| Crystal | Space group | System | Functional | Remark | ne − no |
|---|---|---|---|---|---|
| F6 Mg1 Zn2 | P3̄1m, No. 162 | at 8 GPa | DFT-PBEsol | doubtful: two programs disagree under PBEsol | -0.046 |
| AgLi2AsS4 | I-42m | - | DFT-r2SCAN | - | -0.163 |